DFT results

gaseous SbEt2⁻, singlet, anion of: diethylantimony by ωB97X-D3(BJ) => net atomic charge of antimony in the Hirshfeld scheme -0.41 e, net Hirshfeld charge on each C2H5 ligand -0.30 e
gaseous SbH2(NMe2)⁻, doublet, anion of: (dimethylamido)dihydridoantimony by ωB97X-D3(BJ) (remark: the ion is at best metastable) => net atomic charge of antimony in the Hirshfeld scheme -0.21 e, lowest net charge from Hirshfeld population analysis on any single-atom H ligand of the central Sb -0.18 e, most positive charge from Hirshfeld population analysis for a terminal hydrogen attached to the antimony centre -0.10 e, Hirshfeld (stockholder) charge on the dimethylamido moiety -0.50 e, Hirshfeld spin on Sb 0.62, lowest net Hirshfeld spin on a single-atom hydrogen ligand of the antimony center 0.01
gaseous Sb(vinyl)⁺, doublet, cation of: vinylantimony by ωB97X-D3(BJ) => net atomic charge of antimony in the Hirshfeld scheme 0.81 e, Hirshfeld group charge q(CH=CH₂) 0.19 e, Hirshfeld spin on Sb 0.94, Hirshfeld spin population of the vinyl group 0.06
gaseous SbOBr2⁺, singlet, rearranged, cation of: dibromooxoantimony by ωB97X-D3(BJ) => net atomic charge of antimony in the Hirshfeld scheme 0.79 e, net atomic charge of oxygen in the Hirshfeld scheme -0.21 e, minimum Hirshfeld charge on a single Br atom 0.07 e, maximum Hirshfeld partial charge among the Br atoms 0.35 e
gaseous SbH2(NHMe)⁺, doublet, cation of: dihydrido(methylamido)antimony by ωB97X-D3(BJ) => net atomic charge of antimony in the Hirshfeld scheme 0.57 e, Hirshfeld charge on each terminal H atom bonded to the central Sb 0.00 e, Hirshfeld charge on the methylamido ligand 0.43 e, Hirshfeld spin on Sb 0.12, Hirshfeld N_α − N_β for each terminal H on the central Sb 0.03, Hirshfeld spin population on the methylamido ligand 0.82
gaseous SbH2(OiPr)⁻, doublet, anion of: dihydrido(isopropoxo)antimony by ωB97X-D3(BJ) => net atomic charge of antimony in the Hirshfeld scheme -0.16 e, lowest net charge from Hirshfeld population analysis on any single-atom H ligand of the central Sb -0.18 e, most positive charge from Hirshfeld population analysis for a terminal hydrogen attached to the antimony centre -0.10 e, Hirshfeld charge q(OiPr) -0.55 e, Hirshfeld spin on Sb 0.73, lowest net Hirshfeld spin on a single-atom hydrogen ligand of the antimony center 0.01
gaseous Sb(CF3), name: (trifluoromethyl)antimony by ωB97X-D3(BJ) => net atomic charge of antimony in the Hirshfeld scheme 0.19 e, CF3 Hirshfeld charge -0.19 e, Hirshfeld spin on Sb 1.90, trifluoromethyl ligand spin population (Hirshfeld analysis) 0.10
gaseous Sb(NH2)⁻, doublet, anion of: amidoantimony by ωB97X-D3(BJ) => net atomic charge of antimony in the Hirshfeld scheme -0.71 e, amido ligand charge (Hirshfeld) -0.29 e, Hirshfeld spin on Sb 0.90, Hirshfeld spin on NH2 0.10
gaseous SbO2F, name: fluorodioxoantimony by ωB97X-D3(BJ) => net atomic charge of antimony in the Hirshfeld scheme 0.95 e, net charge on each O atom from Hirshfeld population analysis -0.37 e, net atomic charge of fluorine in the Hirshfeld scheme -0.21 e
gaseous SbCl⁻, doublet, anion of: antimony monochloride by ωB97X-D3(BJ) => net atomic charge of antimony in the Hirshfeld scheme -0.60 e, net atomic charge of chlorine in the Hirshfeld scheme -0.40 e, Hirshfeld spin on Sb 0.94, Hirshfeld spin on Cl 0.06